## K2PbSeTe (P-1), Au_{Pb} center, 1 in every 6 substituted
r2SCAN results
net spin magnetization integrated over the cell: 1 μB
maximum spin magnetic moment on a single atom: 0.167 μB

## post-perovskite MgGeO3 (Cmcm), Au substituting for Ge, 1 in 6
PBEsol+SOC results
remark: doubtful: the moment doesn't fit the electron count, so bands are partly filled on this k-mesh
net spin magnetization integrated over the cell: 0.858 μB
maximum spin magnetic moment on a single atom: 0.330 μB
largest absolute orbital contribution to an atom's magnetic moment: 0.070 μB

## HIOSr (C2/m), Rb_{Sr} center, 1 in every 8 substituted
r²SCAN+D3(BJ) results
remark: doubtful
net spin magnetization integrated over the cell: 0.267 μB
maximum spin magnetic moment on a single atom: 0.108 μB

## Al7PSb6 (I-4m2), Zn_{Al} center (site 1 of 4), 1 in every 14 substituted
SCAN results
remark: doubtful
net spin magnetization integrated over the cell: 0.333 μB
maximum spin magnetic moment on a single atom: 0.039 μB